When Mg₃Cu₂Tl [P4/mmm] is calculated with HSE06, the formation energy is -0.08 eV per atom.
When vacancy-ordered double perovskite Cs2ZrBr6 [Fm-3m] is calculated with PBEsol, the formation energy is -1.83 eV per atom. When Cs2ZrBr6 (Fm-3m) is measured, the formation enthalpy is -1665 kJ/mol (298 K).
When In2Al3P2Sb3 [R3m] is calculated with r2SCAN, the formation energy is -0.30 eV per atom.
We ran r²SCAN+SOC on Sc₃S₂ [R3̄m] and found that its formation energy is -1.72 eV per atom.
We ran PBEsol on CsRbGa₂S₄ [C2] and found that its formation energy is -1.07 eV per atom.
We ran PBEsol on anti-CdI2-type Ti2O [P-3m1] and found that its formation energy is -1.93 eV per atom.
We ran rMS-RPBEl on Y₃Au₂Ga [P4/mmm] and found that its formation energy is -0.84 eV per atom.
When Hf2ZrSSe5 [P3m1] is calculated with r²SCAN+D3(BJ), the formation energy is -1.61 eV per atom.
We ran PBEsol on In2Ga2S3Se [Cm] (remark: doubtful: it includes the strain energy of another functional's geometry) and found that its formation energy is -0.57 eV per atom.
When TlBr₂I [C2/m] is calculated with LDA, the formation energy is -0.75 eV per atom.
When Ti2PtS3Se3 [P3m1] is calculated with HSE06+D3(BJ), the formation energy is -1.10 eV per atom.
When NaCd₂InSe₂S₂ [Fmm2] is calculated with PET-OMat-S+D3(BJ) (machine-learned potential), the formation energy is -0.73 eV per atom.
When RbCdIrH₆ [F4̄3m] is calculated with PET-MAD-S 1.6 (machine-learned potential), the formation energy is -0.09 eV per atom.
When HfV₂Ga₄ [I4/mmm] is calculated with PBEsol, the formation energy is -0.41 eV per atom.
We ran PET-OMat-S (machine-learned potential) on Zn₆S₃Te₂Se [C2] and found that its formation energy is -0.64 eV per atom.
We ran PET-OMAD-S (machine-learned potential) on InGaAl₂N₄ [Amm2] and found that its formation energy is -0.84 eV per atom.